DFT results

SevenNet-l3i5 (machine-learned potential) predicts that intermetallic Cu3Ni2 [C2/m] (remark: without LO-TO splitting) has a highest Γ-point phonon frequency of 261 cm-1.

SevenNet-0 (machine-learned potential) predicts that intermetallic HfPtAl [P63/mmc] (on the lattice of TiPtAl) (remark: without LO-TO splitting) has a highest Γ-point phonon frequency of 358 cm-1.

r2SCAN predicts that ordered LiI0.25Cl0.25Br0.5 [I-4] (remark: without LO-TO splitting) has a highest Γ-point phonon frequency of 367 cm-1.

PET-OMat-S (machine-learned potential) predicts that CrB-type ZrSi (+2.4% uniaxial strain along [010]) (remark: without LO-TO splitting) has a highest Γ-point phonon frequency of 381 cm-1.

r2SCAN+rVV10 gives Mo3S5Te [P31m] (on the lattice of Hf3S5Te) (remark: doubtful: a control may not isolate what it is meant to, or may not be quite as described; without LO-TO splitting) a highest Γ-point phonon frequency of 400 cm-1.

r2SCAN gives the silver lithium copper bromide AgLiCu2Br4 [I222] (on the lattice of KLiCu2Br4) (remark: without LO-TO splitting) a highest Γ-point phonon frequency of 266 cm-1.

PET-OMat-S (machine-learned potential) predicts that intermetallic Ti3CuAl2 [P3m1] (remark: without LO-TO splitting) has a highest Γ-point phonon frequency of 326 cm-1.

PBEsol predicts that In3AlP4 [I-42m] (-1.6% biaxial strain in the (100) plane) (remark: without LO-TO splitting) has a highest Γ-point phonon frequency of 421 cm-1.

MACE-MPA-0 (machine-learned potential) gives intermetallic Sr4ZnTl [P4/mmm] (remark: without LO-TO splitting) a highest Γ-point phonon frequency of 101 cm-1.

PBEsol gives Cs2RbTlPd2S4 [Cm] (remark: without LO-TO splitting) a highest Γ-point phonon frequency of 321 cm-1.

r2SCAN gives the cadmium zinc telluride CdZn6Te7 [R3m] (remark: without LO-TO splitting) a highest Γ-point phonon frequency of 199 cm-1.

PBEsol gives alpha-OsP4 (remark: without LO-TO splitting) a highest Γ-point phonon frequency of 521 cm-1.